Sr$_3$Ti$_2$ReO$_9$ (space group P-3m1) | r2SCAN+U | volume: 12.2 Å³ per atom
Mg$_{10}$Mn$_9$FeGe$_{10}$O$_{40}$ (space group R-3m) | r2SCAN+U | volume: 10.6 Å³ per atom